H-terminated Ge(110) (one H per surface Ge atom), etch step (*Ge)(*GeH)2GeF + HF(g) + HF(g) → (*GeH)2GeF2 + *GeH + HF(g) (HF breaking the Ge-Ge back bond, with a second HF as the proton's relay), 1.36 nm² supercell
functional: r2SCAN+rVV10
change in supercell dipole along the outward surface normal, from the pre-reaction surface to the post-reaction surface free of gaseous products: -0.27 e Å

Si0.5Ge0.5(100)-2×1 with one H saturating the dangling bond of each dimer atom, etch step (*Ge)(*Si)(*SiH)GeF + HF(g) + H2O(g) → (*Ge)(*SiH)GeF2 + *SiH + H2O(g) (HF breaking the Ge-Si back bond, with H2O as the proton's relay), Ge site, starting neighbours F 1.77 Å, Si 2.40 Å, Si 2.47 Å, Ge 2.44 Å, the 2.40 Å bond breaks, 1.22 nm² surface cell
functional: r2SCAN+rVV10
remark: one random arrangement of the alloy
out-of-plane dipole change per cell at the transition state (relative to the surface before reaction, positive outwards): 0.10 e Å
partial atomic charge (Hirshfeld) of the reacting Si in the transition structure: -0.06 e
partial atomic charge (Hirshfeld) of the reacting Ge in the transition structure: 0.28 e
partial atomic charge (Hirshfeld) of the reacting F in the transition structure: -0.20 e
partial atomic charge (Hirshfeld) of the reacting O in the transition structure: -0.12 e
change in supercell dipole along the outward surface normal, from the pre-reaction surface to the post-reaction surface free of gaseous products: -0.16 e Å